DFT results

Formula	Space group	Case	Method	Remark	Result
rhombohedral Hg3ZnSTe3	R3m	-	r2SCAN	doubtful: the gap is so narrow that the bands may be inverted	orientationally averaged effective hole mass (harmonic average) 0.159 m_0
HfTiFe3Sb2	R3m	-	LDA (VWN)	-	orientationally averaged effective hole mass (harmonic average) 0.601 m_0
orthorhombic KAu2As	Cmcm	-	r2SCAN	doubtful	orientationally averaged effective hole mass (harmonic average) 0.576 m_0
monoclinic TCNE (C6N4)	P21/c	+1.6% isotropic strain within the (010) plane	rev-vdW-DF2	doubtful	orientationally averaged effective hole mass (harmonic average) 2.199 m_0
rhombohedral SnSi5C6	R3	-2% strain applied along the [0001] axis	LDA	-	orientationally averaged effective hole mass (harmonic average) 0.721 m_0
C22H24O4	P-1	-	LDA	doubtful	orientationally averaged effective hole mass (harmonic average) 7.243 m_0
RbLi2LaCl6	R-3	-	HSE06	doubtful	orientationally averaged effective hole mass (harmonic average) 1.593 m_0
trigonal H2Ca2O3	P-3m1	-0.8% strain applied along the [11-20] axis	r2SCAN+rVV10	doubtful	orientationally averaged effective hole mass (harmonic average) 1.563 m_0
rhombohedral Ac2SeH4	R-3m	-	mBJ	doubtful	orientationally averaged effective hole mass (harmonic average) 1.406 m_0
monoclinic ZnPb2Sn3Te5Se	Cm	-	r2SCAN	doubtful	orientationally averaged effective hole mass (harmonic average) 0.266 m_0
orthorhombic elemental chlorine (Cl)	Cmce	under uniaxial strain of +2.25% in the [100] direction, other dimensions fixed	LDA	doubtful	orientationally averaged effective hole mass (harmonic average) 7.499 m_0
tetragonal PbAg2S2	I41/amd	-	PBEsol	-	orientationally averaged effective hole mass (harmonic average) 0.257 m_0
trigonal Na2SrSe2	P-3m1	(11-20) plane strained biaxially by +2%, remaining dimensions unchanged	PBEsol	-	orientationally averaged effective hole mass (harmonic average) 0.629 m_0; strain-induced change in total energy 4.003 meV per atom; average in-plane stress (tensile positive) 1.423 GPa
KClF6	R-3m	-	WC	doubtful	orientationally averaged effective hole mass (harmonic average) 5.142 m_0
orthorhombic ordered Sc0.625Ga0.375N	C222	-	r2SCAN	-	orientationally averaged effective hole mass (harmonic average) 0.469 m_0; ΔE relative to the P2/m configuration 10.13 meV per atom
AsNO	I212121	-	r2SCAN-L	-	orientationally averaged effective hole mass (harmonic average) 2.235 m_0
tetragonal Cu2CdSiS4	I-42m	-	WC	-	orientationally averaged effective hole mass (harmonic average) 0.503 m_0
BeZnSeTe	R3m	-	PBEsol	-	orientationally averaged effective hole mass (harmonic average) 0.271 m_0
monoclinic Sn3SiS4Se4	P2/m	-	HLE17	-	orientationally averaged effective hole mass (harmonic average) 0.601 m_0
monoclinic LiSeAsO	Cm	-	r2SCAN	doubtful	orientationally averaged effective hole mass (harmonic average) 0.266 m_0
KCaClBr2	Cmcm	-	LDA	-	orientationally averaged effective hole mass (harmonic average) 1.147 m_0
orthorhombic GaB3N4	Imm2	at 2 GPa	LDA	doubtful	orientationally averaged effective hole mass (harmonic average) 0.764 m_0
triclinic La2AgAuO4	P-1	-	HSE06	doubtful	orientationally averaged effective hole mass (harmonic average) 0.860 m_0
triclinic C7H5Br2NO2	P-1	+3% strain applied along the [001] axis	rVV10	-	orientationally averaged effective hole mass (harmonic average) 3.223 m_0; strain-induced change in total energy 0.095 meV per atom; σ_uniaxial (tensile > 0) 0.067 GPa
triclinic C4H5AsO4S	P-1	-	BEEF-vdW	-	orientationally averaged effective hole mass (harmonic average) 2.181 m_0
rhombohedral Li2MgCdN2	R3m	-	r2SCAN	-	orientationally averaged effective hole mass (harmonic average) 0.550 m_0
BiPb2TaO6	I4/m	-	mTASK	-	orientationally averaged effective hole mass (harmonic average) 0.423 m_0
orthorhombic BaSrAl4Te4Se4	C222	-	LDA	-	orientationally averaged effective hole mass (harmonic average) 0.595 m_0
rhombohedral MgHgSn2O6	R3	-	r2SCAN	-	orientationally averaged effective hole mass (harmonic average) 2.112 m_0
CsCl-type CsBr	Pm-3m	-0.8% biaxial strain in the (110) plane	r2SCAN	doubtful	orientationally averaged effective hole mass (harmonic average) 1.209 m_0
triclinic C26H26Br2N2Te3	P-1	-	rVV10	doubtful	orientationally averaged effective hole mass (harmonic average) 2.452 m_0
C5H5NO3S	P21/c	at 1.5 GPa	r2SCAN+D3(BJ)	doubtful	orientationally averaged effective hole mass (harmonic average) 8.476 m_0